First-principles data

1. Mn3NbFe2 (P4/mmm): LDA (remark: doubtful: it relaxed to a cell whose proportions differ from the given one's by over 8%) ΔHf 0.13 eV per atom
2. Cd3BeTe3S (R3m, no. 160): PBEsol volume 28.2 Å^3/atom
3. Al3PtFe2 (P4/mmm, no. 123), +1% axial strain in the [100] direction: PET-OMat-S (machine-learned potential) volume 12.7 Å^3/atom
4. C6Cl2N2S4 (P2_1/c, no. 14), (001) biaxial strain, ε = +1.2%: LDA calculated Eg 0.93 eV
5. Sn4Cu2La3 (C2/m, no. 12), (100) biaxial strain, ε = +1%: HSE06 N(E) within ~0.2 eV of EF 0.307 states/eV per atom, strain energy 2.545 meV atom⁻¹, average in-plane stress (σxx + σyy)/2 (tensile > 0) 1.501 GPa
6. NbNi5 (F-43m): MACE-MPA-0 (machine-learned potential) ΔHf -0.18 eV per atom
7. CrN (chromium nitride) (I4/mmm, no. 139): LDA N(E) within ~0.4 eV of EF 0.908 states/eV per atom, maximum spin magnetic moment on a single atom 1.971 Bohr magnetons; vs expt.: CrN (phase not stated): ordered moment = 2.36 μB (for Cr, 4.2 K, low-temperature distorted phase, neutron diffraction)
8. MgAlNO (Pmc21): PBEsol volume 11.2 Å^3/atom